First-principles data

formula	space group	system	theory	energy of disordered spins above the order [meV per spin]	share of their size that disordered spins keep [%]	change of pressure as the spins disorder [GPa]
Fe3CoAl4	P4/mmm	transition: Néel	DFT (r2SCAN)	86	96	0.3